DFT results

compound	symmetry	system	theory	remark	result
Br4FeMn	-	freestanding sheet	DFT (PBE)	-	density of states at the Fermi level 0.769 states/eV per atom; spin polarisation near the Fermi level -100 %; largest spin moment on one atom 4.385 μB
Al2Si2Y	#164	4 GPa	DFT (PBE)	-	density of states at the Fermi level 0.319 states/eV per atom
La2NiS6Zn	#148	+3% biaxial strain parallel to (0001)	DFT-LDA	-	density of states at the Fermi level 0.523 states/eV per atom
CoInMnNb	#216	-	DFT (PBE)	-	density of states at the Fermi level 0.193 states/eV per atom; mean Fermi velocity 1.614 10⁵ m/s
Ge2Si2TaW	#8	-	DFT (PBEsol)	-	density of states at the Fermi level 0.247 states/eV per atom
BaMnPbBi	Imm2	-	vdW-DF-cx	-	density of states at the Fermi level 0.667 states/eV per atom; largest spin moment on one atom 3.947 μB
Ga2Se3	R-3c	-	DFT (PBEsol)	-	density of states at the Fermi level 0.016 states/eV per atom
HfSe4Sn	#10	-	DFT-LDA	-	density of states at the Fermi level 0.258 states/eV per atom
Ag4PdNiSn2	P-4m2	-	PW91	doubtful	density of states at the Fermi level 0.425 states/eV per atom
AgPd	#187	fixed AuAg cell	revPBE	-	density of states at the Fermi level 0.577 states/eV per atom; mean Fermi velocity 5.351 10⁵ m/s
FeCoPtNi	Pmmm	-	DFT (PBEsol)	-	density of states at the Fermi level 0.702 states/eV per atom; mean Fermi velocity 3.774 10⁵ m/s; spin polarisation near the Fermi level -28.73 %; largest spin moment on one atom 2.806 μB
ordered TaTe1.5Se0.5	#156	-	SCAN	-	density of states at the Fermi level 0.813 states/eV per atom
CNTiW	#164	+1.5% (0001) biaxial strain, out-of-plane dimension fixed	DFT (PBEsol)	-	density of states at the Fermi level 0.694 states/eV per atom; energy relative to the unstrained cell 9.029 meV/atom; mean in-plane stress, positive in tension 9.446 GPa
CePd2Si2	#139	-1.6% biaxial strain parallel to (001)	PW91	-	density of states at the Fermi level 1.216 states/eV per atom
MoO6Re	-	freestanding sheet, fixed WMoO6 cell	DFT (PBE)	-	density of states at the Fermi level 0.207 states/eV per atom
SiGe	Fm-3m	-	revPBE	-	density of states at the Fermi level 0.475 states/eV per atom; mean Fermi velocity 13.85 10⁵ m/s
NbPt2S3Se3	-	freestanding sheet	r2SCAN+D3(BJ)	-	density of states at the Fermi level 0.380 states/eV per atom
ReTe2	#194	-	rev-vdW-DF2	-	density of states at the Fermi level 0.906 states/eV per atom; energy relative to the R3m structure 0.19 meV/atom
MnWSb2	P-3m1	at 4.5 GPa	DFT (PBE)	doubtful: the k-mesh, or the interpolation on it, may be too coarse	density of states at the Fermi level 0.774 states/eV per atom; mean Fermi velocity 3.063 10⁵ m/s; spin polarisation near the Fermi level -40.52 %
NiPtSi	#194	-	WC	-	density of states at the Fermi level 0.539 states/eV per atom
HfN	P63/mmc	+0.5% biaxial strain in the (0001) plane	DFT (r2SCAN)	-	density of states at the Fermi level 0.256 states/eV per atom
N2SiZn	#187	-	PBE+D3(BJ)	-	density of states at the Fermi level 0.266 states/eV per atom; mean Fermi velocity 5.301 10⁵ m/s
Al2IrTa	#119	+2.4% strain along [110], no Poisson relaxation	revTPSS	-	density of states at the Fermi level 0.566 states/eV per atom; mean Fermi velocity 3.457 10⁵ m/s
Al4Ni2TaTi	#25	+0.75% [001]/[010] shear strain	DFT (PBEsol)	-	density of states at the Fermi level 0.658 states/eV per atom; energy relative to the unstrained cell 0.059 meV/atom; shear stress 0.183 GPa
InCuS	Cmme	-	DFT (PBE)	-	density of states at the Fermi level 0.153 states/eV per atom
Al	Fm-3m	-	DFT (PBE)	-	density of states at the Fermi level 0.423 states/eV per atom
Zr3TiSnAl3	Pm	on the lattice of Zr3TiGaAl3	PW91	doubtful	density of states at the Fermi level 0.592 states/eV per atom
Ge2PbSn	#115	-	DFT-LDA	-	density of states at the Fermi level 0.119 states/eV per atom
CN4V5	#87	-	revTPSS	-	density of states at the Fermi level 0.750 states/eV per atom
body-centered cubic Ge	#229	0.5 GPa	PW91	-	density of states at the Fermi level 0.518 states/eV per atom; mean Fermi velocity 15.48 10⁵ m/s
MnP-type PdSi	Pnma	-	DFT (PBE)	-	density of states at the Fermi level 0.230 states/eV per atom
RuNiGe2	P21	-	DFT (r2SCAN)	-	density of states at the Fermi level 0.126 states/eV per atom